DFT results

With vdW-DF3-opt2, we obtain for Hg3ZnSe4 (R3m) an E_form of -0.24 eV/atom. Calculations on Pt2ScLa (Amm2) (on the lattice of LaYPt2) with r²SCAN (remark: without LO-TO splitting) yield a highest Γ-point phonon frequency of 152 cm^-1. Calculations on Sr2ZnCuAs2 (P-6m2) with BLYP yield a N(E) within ~0.2 eV of EF of 0.566 states/eV per atom. Calculations on cadmium indium selenide (I4/m) with PET-OMAD-S (machine-learned potential) (remark: without LO-TO splitting) yield a highest Γ-point phonon frequency of 232 cm^-1.